| crystal | space group | system | functional | remark | result |
|---|---|---|---|---|---|
| H-passivated Si0.25Ge0.75(001) with a 2×1 reconstruction | - | reaction H* + H* → H2(g) (recombinative desorption) at neighbouring atoms of two dimers in one row (Si-H and Si-H), in-plane supercell area 2.51 nm² | r²SCAN+rVV10 | one random arrangement of the alloy | transition-state interatomic distance of the H–H bond made in the reaction 0.81 Å; R(Si-H) in the transition-state geometry, shorter of the two bonds broken 2.25 Å; TS bond length of the longer of the two Si–H bonds that are cleaved 2.25 Å; lower bound on ν_imag at the transition state 347 cm-1 |
| AlCl3 over W(110) half covered by a (2×1) O adlayer in threefold hollows | - | molecular adsorbate, areal density 0.88 nm⁻² | rev-vdW-DF2 | not checked against measurements; counts from the monomer, though the vapour can be largely dimers; at best metastable, as a reacted form is lower in r2SCAN+rVV10 | adsorption energy (negative if bound) -1.67 eV |
| TiC | Fm-3m | Ru migration by the interstitial mechanism | PBEsol on r²SCAN geometries | not checked against measurements | migration energy for three-dimensional diffusion 1.43 eV; transition-state solution energy of Ru, highest saddle, vs. elemental bulk Ru 9.02 eV |
| gaseous TaCl | - | name: tantalum monochloride | binary-encounter-Bethe (BEB) theory on Hartree-Fock orbitals with an ωB97M-V threshold | not checked against measurements; its ionization threshold is unsure; Hartree-Fock's electronic state may differ from DFT's; a ground state's spin is unsure | electron-impact total ionization cross section (TICS) at 8 eV 0.0690 Å²; electron-impact total ionization cross section (TICS) at 10 eV 0.644 Å²; electron-impact total ionization cross section (TICS) at 12 eV 1.48 Å²; electron-impact total ionization cross section (TICS) at 15 eV 2.81 Å²; electron-impact total ionization cross section (TICS) at 20 eV 4.95 Å²; electron-impact total ionization cross section (TICS) at 30 eV 7.22 Å² |
| wurtzite-type AlN with lutetium substituted on 41.7% of the cation sites | - | fully relaxed, single Al28Lu20N48 SQS | DFT-r2SCAN | - | longitudinal sound velocity v33^D 6.02 km s⁻¹ |
| reaction of adsorbed Al(CH3CH(CH2)CH3)3 with adsorbed ScI3 to give adsorbed Al(CH3CH(CH2)CH3)3I and ScI2 on the Al/Sc-terminated (111) surface of Al3Sc | - | - | RPBE//rev-vdW-DF2 | this method puts whole depositions too far uphill; an adsorbate has partly split | reaction energy with each species adsorbed separately 0.76 eV |
| gaseous SiCl(OH)3 | - | name: chlorotrihydroxysilane | ωB97M-V//ωB97X-D3(BJ) | the ion is at best metastable | Si 3p contribution to the orbital occupied by the extra electron in the fragmented anion 32 %; Si 3s contribution to the orbital occupied by the extra electron in the fragmented anion 28 %; O 2p contribution to the orbital occupied by the extra electron in the fragmented anion 24 %; H 1s contribution to the orbital occupied by the extra electron in the fragmented anion 4 %; portion of the attached electron's MO in the fragmented anion not spanned by the occupied free-atom shells 7 %; excess-electron orbital RMS radius, dissociated anion 1.7 Å |
| the reaction C2H4* → CH2CH* + H* on Ru(0001) precovered with 9.8 CH per nm² | - | 1.02 nm² cell | optB88-vdW//rev-vdW-DF2 | the same calculation in rev-vdW-DF2 missed its lab check on clean surfaces' barriers | transition-state energy relative to the adsorbed reactant 0.60 eV; activation energy of the reverse reaction from the separately adsorbed products 0.82 eV; coverage-induced shift of the transition-state energy from its clean-surface value, both relative to the gas phase 0.62 eV |
| elemental silicon | - | Ga-C pair (Ga_Si–C_i), charge 0, C2v symmetry, local vibrational mode: the highest of 2 | DFT-r2SCAN | - | harmonic frequency 948 cm-1; harmonic frequency calculated in the 64-atom host supercell with one k-point 964 cm-1; harmonic wavenumber ν̃ with the defect's carbon-12 atom replaced by carbon-13 917 cm-1 |
| interstitial B at the coincidence interface of NiAl(110) with bcc Ta(110) | - | one solute atom per 0.70 nm², matched at 2:3 surface cells, rotated by 0°, Ta strained by 0.1% and 0.1% | DFT-r2SCAN | this method missed its lab check; an idealized interface, with no sites tried inside the Ta; the conductor would break within itself first | Rice-Wang change in cleavage work per impurity atom (negative when embrittling), impurity left on the NiAl side of the cleaved interface 1.83 eV; change in work of separation per unit area, solute on the NiAl fracture surface 0.42 J/m2 |
| amorphous In-Ga-Zn oxide (In:Ga:Zn = 5:1:6) | - | Ga atom (neighbours O at 1.87, 1.89 and 1.91 Å; nearest metal Zn at 3.18 Å; 1.8 Å from the defect) with the most spin in its sphere at an O vacancy (charge +1; the missing O was bonded to 1 In, 1 Ga and 1 Zn; nearest metals Ga at 1.8 Å, Zn at 2.1 Å, In at 2.4 Å, Zn at 3.3 Å and Zn at 3.8 Å) | LAK on r²SCAN geometries | a learned potential made the glass; it may ionize in a larger cell; this form is never the stable one in HSE06 | l = 0 component of the spin population in the atom's PAW augmentation sphere 0.122 electrons; p-orbital spin population in the atom's PAW sphere 0.096 electrons; d-orbital spin population in the atom's PAW sphere 0.008 electrons |
| an isolated pair of neutral Be and Ar atoms | - | lowest electronic state found, spin-unrestricted | scalar-relativistic r²SCAN | - | net number of unpaired electrons at 0.7 Å 2; net number of unpaired electrons at 0.8 Å 0.00; net number of unpaired electrons at 0.9 Å 0.00; net number of unpaired electrons at 1 Å 0.00; net number of unpaired electrons at 1.1 Å 0.00; net number of unpaired electrons at 1.2 Å 0.00 |
| InGaZnO4 in a low-density amorphous state at 4.75 g/cm³ | - | O atom (bonded to 3 In and 1 Zn; 3.99 Å from the defect) at interstitial H (charge -1; as a hydroxyl; nearest metals In at 2.6 Å, Zn at 2.7 Å, In at 2.7 Å, Ga at 3.0 Å and Ga at 3.1 Å) | HSE06 on r²SCAN geometries | such values missed their lab check; a learned potential made the glass; metals trap two of the electrons, and in HSE06 such forms are almost never as stable as charge +1 | ¹⁷O quadrupolar coupling constant C_Q 3.04 MHz |
| half-monolayer (2×1) phase of O in triply coordinated sites on Mo(110) | - | O atom (bonded to H and O, and to Mo of the surface; donating an H bond to O) of intact adsorbed H2O2, surface concentration Γ = 0.89 nm⁻² | PBEsol ΔSCF on r²SCAN+rVV10 geometries | not checked against measurements; at best metastable, as a reacted form is lower | O 1s BE shift from O bonded to H and O in H2O2 vapor, with the adsorbate-free surface's WF added -2.72 eV |
| gaseous BCl2(OtBu) | - | name: (tert-butoxy)dichloroborane | ωB97M-V without VV10//ωB97X-D3(BJ) | not checked against measurements | mean static electronic polarizability ⟨α⟩ 14.2 Å3 |
| C40 TaSi2(0001) / 7 atomic planes of Ta-terminated rock-salt TaN(111) / C40 TaSi2(0001) junction | - | stack listed bottom to top, 3:7:3 surface unit cells, maximum strain 0.4%, twist between close-packed rows of successive crystals 17° then 17° | DFT-r2SCAN | this method missed its lab check; an idealized interface | work of adhesion of the top TaSi2 on TaN 4.83 J/m2 |
| elemental silver | - | W at a substitutional site (WAg) | DFT-r2SCAN | - | local magnetic moment on the solute atom 2.3 Bohr magnetons; change in total magnetic moment due to the defect 3.0 Bohr magnetons |
| Y in place of Hf in a stack of (010) monoclinic HfO2 between (001) TiN electrodes | - | 2.8 Å off the electrode's outermost plane at interface 1, site: 7 O, 9.4×10¹³ per cm² | LAK | one site in one model | electron transfer to the electrode from the defect (QTAIM/Bader), number of electrons -0.44; charge state of the Y atom by Bader charge partitioning 2.26 e |
| [Fe(C2H3N3)(OH)(H2O)4]2+ cation in aqueous media | - | octahedral, sextet, ligand bound by 1 ring N, protonated at ring N; ligand, in any protonation state: 1,2,4-triazole | ωB97M-V/SMD//B3LYP-D4 with no outer waters | - | Wiberg bond index between Fe and the ring N of the ligand 0.27; Fe–OH Wiberg bond index 0.71; minimum iron–water Wiberg bond index 0.16; max Wiberg BO for Fe–aqua bonds 0.22 |
| the gas-phase dissociation PhSH → Ph + SH | - | parent molecule: benzenethiol | ωB97M-V//ωB97X-D3(BJ) | not checked against measurements | bond strength (BDE, 0 K) 3.74 eV |
| gas-phase oxidative addition MoCp(CO)(NO) + CH4 → MoH(CH3)Cp(CO)(NO) | - | - | PBE0-D3(BJ)//ωB97X-D3(BJ) (ωB97X-V for some structures) | the same calculation in ωB97M-V missed its lab check on activation energies | ΔHTS (298 K, singlet, step 2 of 2, vs. separated reactants) -13.5 kJ mol⁻¹ |
| hydrogen interstitial defect in amorphous In-Ga-Sn oxide of metal composition In:Ga:Sn = 4:1:1 | - | 155-atom supercell, sample 1 | DFT-r2SCAN | a learned potential made the glass; not checked against measurements | mean ΔE over all O sites (reference: most stable form found), charge +1 0.94 eV; energy standard deviation across all O sites, charge +1 0.48 eV |
| monoclinic HfO2 | P21/c | Ru on Hf's site, charge 0, spin 1, about C1 symmetry, nucleus: Ru with 6 O at 1.92 to 2.19 Å, part of the defect and with the most spin | r²SCAN on HSE06 geometries | transition-metal guests' couplings missed their lab check; the orbital term is left out, and may be large | ¹⁰¹Ru isotropic hyperfine constant 74.1 MHz; axial component b of the ¹⁰¹Ru hyperfine tensor (A∥ = A_iso + 2b) 17.3 MHz |
| amorphous In-Ga-Zn-O (In:Ga:Zn = 1:3:2) | - | In atom (bonded to 5 O and 1 H; to 6 O without the defect; 1.81 Å from the defect) at interstitial H (charge -1; as H on metal; nearest metals Zn at 1.7 Å, In at 1.8 Å, Ga at 2.8 Å, In at 3.2 Å and Zn at 3.2 Å) | DFT-r2SCAN | such values missed their lab check, which had only other elements; a learned potential made the glass; the structure isn't a minimum in HSE06; usually not the lowest form at this charge | ¹¹⁵In NMR quadrupolar coupling parameter C_Q 299 MHz; quadrupolar asymmetry parameter ηQ 0.70 |
| LaF3 (0001) surface | - | reaction La* + 3 F* + Hacac(g) → La vacancy + LaF2(acac)(g) + HF(g) at a top La atom (originally bonded to 9 F), 1.33 nm² slab cell | r²SCAN+rVV10 | this method missed its lab check on which materials etch | overall ΔE per removed atom 5.90 eV |
| formation of [SnCl(H2O)3]⁺ from [Sn(H2O)5]²⁺ and Cl⁻ in aqueous solution with release of 2 H2O | - | - | PBE0-D3(BJ)/SMD//B3LYP-D4 with no outer waters | the same calculation in ωB97M-V/SMD missed its lab check; the method's mean absolute error on like measurements is 8.8 log units | decadic logarithm of the complexation constant at 25 °C 14.1 |
| the reaction NH3* + I* → NH2* + HI* on Al-terminated γ-TiAl(110) | - | - | harmonic transition-state theory on optB88-vdW//rev-vdW-DF2 | the same calculation in rev-vdW-DF2 missed its lab check on barriers; a lower minimum lies just before the saddle; only an estimate, as no saddle converged | common logarithm of the rate constant of the forward reaction in s⁻¹ per site, at 200 °C and unit coverages -2.3; common logarithm of the rate constant of the forward reaction in s⁻¹ per site, at 300 °C and unit coverages 0.5; common logarithm of the rate constant of the forward reaction in s⁻¹ per site, at 400 °C and unit coverages 2.5 |
| clean (111) facet of Cu | - | reaction Hf(NMe2)4 → Hf(NMe2)3* + NMe2* (Hf(NMe2)4 = tetrakis(dimethylamido)hafnium) at a full inhibitor layer of pyrrole (bound by pyrrole → C4H4N* + ½ H2; 4.0 per nm²), in-plane cell area 1.48 nm² | rev-vdW-DF2//r²SCAN+rVV10 | not checked against measurements; the inhibitors move aside, over an unknown barrier | TS energy relative to separated reactants 0.21 eV; activation barrier from the adsorbed state 0.95 eV; energy change of reaction from isolated reactants to adsorbed products -0.63 eV |
| Ca/Hf co-doped rocksalt GaN with 16.7% Ca and 16.7% Hf on the cation sites | - | fully relaxed, single Ga32Ca8Hf8N48 SQS | r²SCAN+rVV10 | the same calculation in HSE06 missed its lab check | calculated bandgap (counting any defect levels) 1.89 eV |
| an interstitial N2 molecule in amorphous In-Ga-Zn oxide (In:Ga:Zn = 1:1:2) | - | at a site beside a void where it rests at charge 0 as an N2 molecule, with N bonded to no metal, and N bonded to no metal, Fermi level at the conduction band minimum, against N2 gas | DFT-HSE06 | a learned potential made the glass; not checked against measurements; without dispersion; one site in one model | E^f (q = 0) 0.67 eV |
| rhombohedral BaTiO3 | R3m | As on O's site | r²SCAN with HSE06 band edges | the host's gap is unsure; this method missed its lab check | (0/3+) transition level above the valence band 2.52 eV; (0/3+) transition level below the conduction band 1.44 eV; (-/0) acceptor level above the valence band 2.72 eV; (-/0) acceptor level below the conduction band 1.24 eV |
| amorphous indium gallium oxide with an atomic In:Ga ratio of 1:5 | - | Ga atom (neighbours O at 1.78, 1.81 and 1.81 Å; H at 1.88 Å; nearest metal In at 3.06 Å; 1.88 Å from the defect) at an O vacancy holding two H (charge +1; as H2; the missing O was bonded to 1 In and 2 Ga; nearest metals Ga at 1.9 Å, Ga at 2.2 Å, In at 2.4 Å, Ga at 3.3 Å and Ga at 3.6 Å) | LAK on r²SCAN geometries | a learned potential made the glass; this form is never the stable one in HSE06 | l = 0 component of the spin population in the atom's PAW augmentation sphere 0.011 electrons; p-orbital spin population in the atom's PAW sphere 0.027 electrons; d-orbital spin population in the atom's PAW sphere 0.014 electrons |